DFT results

At the r²SCAN+rVV10 level, HfCl4 adsorbed on Cu(100)(c(2×2))-Cl with Cl at θ = 0.5 in hollow sites of fourfold coordination (supercell area of 1.01 nm²) shows a d(Hf_ads–Cl_surf), shortest of 3.55 angstrom and a net QTAIM (Bader) charge of the adsorbed species of 0.00 e.